DFT results

A-type lanthanum sesquioxide, Au_La center by r2SCAN with HSE06 band edges (remark: further charges may be stable) -> number of unpaired spins in charge state +3 1, number of unpaired spins in charge state +2 0.00, number of unpaired spins in charge state 0 0.00, number of unpaired spins in charge state -2 0.00, number of unpaired spins in charge state -4 0.00